DFT results

C9H4N3OSTl (No. 14) by r2SCAN+rVV10 => per-atom electron population of the occupied S(3p) states 3.8, normalized first moment of the occupied S 3p projected density of states about the VBM -3.85 eV
BiLiNa<sub>2</sub> (P6<sub>3</sub>/mmc, No. 194) by r2SCAN+rVV10 => Li NQCC (absolute value) 0.196 MHz, highest Li NQR frequency 0.098 MHz, V<sub>zz</sub>(Bi) 15.5 ×10²¹ V/m², η of the EFG at Bi 0.00, Bi NQCC (absolute value) 158 MHz, highest Bi NQR frequency 26.4 MHz
Sc<sub>4</sub>CCl<sub>5</sub> (C2/m, No. 12) by r²SCAN => nearest-neighbour Sc–C distance 2.20 Å, nearest-neighbour Sc–Cl distance 2.54 Å
Ga<sub>2</sub>Ni<sub>3</sub>Y (Cmmm, No. 65) by r²SCAN => absorption cross section per particle volume (C<sub>abs</sub>/V) for a small sphere immersed in water, 400 to 700 nm 24 μm²/μm³, absorption cross section per particle volume (C<sub>abs</sub>/V) for a small sphere immersed in water, 700 to 1350 nm 5.8 μm²/μm³
BiEu<sub>2</sub>S<sub>4</sub> (Pnma, No. 62) by r²SCAN => mean net atomic charge of Eu from Bader analysis 1.69 e, mean net atomic charge of Bi from Bader analysis 1.36 e, mean net atomic charge of S from Bader analysis -1.19 e
NdWO4Cl (C2/m) by r²SCAN => V<sub>zz</sub>(W) 18.5 ×10²¹ V/m², η of the EFG at W 0.20, V<sub>zz</sub>(Cl) 3.21 ×10²¹ V/m², η of the EFG at Cl 0.40, Cl NQCC (absolute value) 6.34 MHz, highest Cl NQR frequency 3.26 MHz
Mo<sub>4</sub>Ca<sub>3</sub>Ba<sub>9</sub>N<sub>16</sub> (P2<sub>1</sub>, No. 4) by r²SCAN => formation enthalpy -1.1 eV per atom
RbTi<sub>2</sub>P<sub>3</sub>O<sub>12</sub> (R-3c, No. 167) by r²SCAN => non-SOC r2SCAN band gap 3.18 eV
RhMn<sub>3</sub>Te<sub>8</sub> (R-3m, No. 166) by r2SCAN+rVV10 => C<sub>11</sub> 61.4 GPa, C<sub>12</sub> 23.1 GPa, C<sub>13</sub> 21.1 GPa, C<sub>33</sub> 42.1 GPa, C<sub>44</sub> 7.1 GPa, C<sub>14</sub> -1.1 GPa
NbTaCAs (P-6m2, No. 187) by r²SCAN => shear modulus G 135 GPa, tensile modulus 337 GPa, Poisson's ratio ν 0.25, calculated density 10.5 g/cc, B 223 GPa, universal elastic anisotropy index 0.29
Ag<sub>2</sub>K<sub>3</sub>Cl<sub>7</sub> (I4/mmm, No. 139) by r2SCAN+rVV10 => perceptual lightness L* 41, redness (a*) 29, yellowness (b*) 47, metric chroma C*<sub>ab</sub> 55
AlCoFeGe (F-43m, No. 216) by r²SCAN => relative change in magnetic moment per unit volumetric strain, (dM/M)/(dV/V) 4.92, B 168 GPa
LaNbGe (I4/mmm) by r²SCAN => volume 24 Å3/atom
CuZr<sub>2</sub>P (P2<sub>1</sub>/m, No. 11) by r²SCAN (remark: metallic, and in good metals electrons carry most of the heat) => K/G 1.67, longitudinal wave speed c<sub>L</sub> 6.39 km/s, S-wave velocity V<sub>S</sub> 3.69 km/s, average elastic wave velocity v<sub>m</sub> 4.09 km/s, Debye temperature θ<sub>D</sub> 473 K, minimum phonon thermal conductivity 1.2 W m⁻¹ K⁻¹
C<sub>12</sub>H<sub>8</sub>CuIN<sub>2</sub> (P-1, No. 2) by r2SCAN+rVV10 => average QTAIM atomic volume of N 13.7 Å^3, average QTAIM atomic volume of H 6.9 Å^3, average QTAIM atomic volume of Cu 15.5 Å^3, average QTAIM atomic volume of C 10.2 Å^3, average QTAIM atomic volume of I 49.3 Å^3
Rh<sub>3</sub>YSiB (P-6m2, No. 187) by r²SCAN => volume 15 Å3/atom
olivine-type CoCaGeO<sub>4</sub> by r2SCAN+U => volume 13 Å3/atom
anti-CdCl2-type Cs2O (R-3m) by r2SCAN+rVV10 => conduction-band effective mass 0.38 mₑ
IrRh<sub>2</sub>Y<sub>5</sub> (Pbam, No. 55) by r²SCAN => absorption cross section per particle volume (C<sub>abs</sub>/V) for a small sphere immersed in water, 400 to 700 nm 15 μm²/μm³, absorption cross section per particle volume (C<sub>abs</sub>/V) for a small sphere immersed in water, 700 to 1350 nm 5.5 μm²/μm³
Mo<sub>2</sub>RhCsO<sub>8</sub> (P-3m1, No. 164) by r²SCAN => volume 19 Å3/atom
Ga<sub>5</sub>Mg<sub>2</sub> (C2/m, No. 12) by r²SCAN => absorption cross section per particle volume (C<sub>abs</sub>/V) for a small sphere immersed in water, 400 to 700 nm 3.7 μm²/μm³, absorption cross section per particle volume (C<sub>abs</sub>/V) for a small sphere immersed in water, 700 to 1350 nm 1.2 μm²/μm³
Sn<sub>2</sub>Pd<sub>4</sub>MgSc (R-3m, No. 166) by r²SCAN => Im ε<sub>inter</sub> at ħω = 0.5 eV 42, Im ε<sub>inter</sub> at ħω = 0.75 eV 21, Im ε<sub>inter</sub> at ħω = 1 eV 14, Im ε<sub>inter</sub> at ħω = 1.25 eV 11, Im ε<sub>inter</sub> at ħω = 1.5 eV 9.4, Im ε<sub>inter</sub> at ħω = 2 eV 12
TlAlS2 (C2/c) by r2SCAN+rVV10 => mean net atomic charge of Tl from Bader analysis 0.66 e, mean net atomic charge of Al from Bader analysis 2.34 e, mean net atomic charge of S from Bader analysis -1.50 e
Pd6GaTe (P4/mmm) by r²SCAN => ρλ product along the least favorable axis 32.2 ×10⁻¹⁶ Ω m²